Simulation summary

We ran BLYP on Co3Cu4 (Imm2) and found that its electronic density of states near the Fermi level (within about 0.2 eV) is 0.915 states/eV per atom, its DOS spin polarization near E<sub>F</sub> is -63.38 % and its largest local magnetic moment (spin contribution) is 1.581 μ_B. We ran DFT-r2SCAN on the (100) surface of Sr2NiH5 (I4mm) (5.2 Å film) and found that its electronic density of states near the Fermi level (within about 0.2 eV) is 0.350 states/eV per atom. We ran DFT-HSE06 on the (11-20) face of Nb<sub>2</sub>TaTiC<sub>3</sub> (R3m) (thickness t = 7.8 Å) and found that its electronic density of states near the Fermi level (within about 0.2 eV) is 0.367 states/eV per atom. When Au<sub>3</sub>Ca<sub>2</sub>Sr (P4/mmm) is calculated with MS-B86bl, the electronic density of states near the Fermi level (within about 0.2 eV) is 0.658 states/eV per atom. We ran HSE06+D3(BJ) on a two-dimensional (2D) nanosheet of HfTe (P4/nmm) (number of layers: 3) and found that its electronic density of states near the Fermi level (within about 0.2 eV) is 0.558 states/eV per atom. We ran BEEF-vdW on a (10-10) film of MgNi2In (about 11 Å thick (on the ordered crystal's own axes), with Tl for the outermost In) and found that its electronic density of states near the Fermi level (within about 0.2 eV) is 0.659 states/eV per atom. When a (10-10) thin film of Zr<sub>3</sub>O (≈8 Å thick, O → S substitution at the outermost O sites) is calculated with DFT-PBEsol, the electronic density of states near the Fermi level (within about 0.2 eV) is 0.726 states/eV per atom. We ran optPBE-vdW on the (100) face of Pd<sub>5</sub>Pt (C2/m) (thickness t = 4.5 Å) and found that its electronic density of states near the Fermi level (within about 0.2 eV) is 2.287 states/eV per atom. We ran DFT (LDA) on a (11-20) film of IrCu3Al6 (about 8 Å thick) and found that its electronic density of states near the Fermi level (within about 0.2 eV) is 0.266 states/eV per atom. When the (10-10) face of SnPt<sub>3</sub> (P6<sub>3</sub>/mmc) (thickness t = 9.8 Å) is calculated with DFT (LDA), the electronic density of states near the Fermi level (within about 0.2 eV) is 0.879 states/eV per atom. We ran DFT-r2SCAN on the (110) face of Fe<sub>5</sub>VTi<sub>4</sub> (P4/mmm) (thickness t = 8.2 Å) (remark: doubtful) and found that its electronic density of states near the Fermi level (within about 0.2 eV) is 0.747 states/eV per atom, its DOS spin polarization near E<sub>F</sub> is -32.10 % and its largest local magnetic moment (spin contribution) is 2.608 μ_B. We ran r2SCAN+rVV10+SOC on BiCuSr (P-6m2) and found that its electronic density of states near the Fermi level (within about 0.2 eV) is 0.231 states/eV per atom and its mean carrier speed at the Fermi energy is 3.838 10⁵ m/s.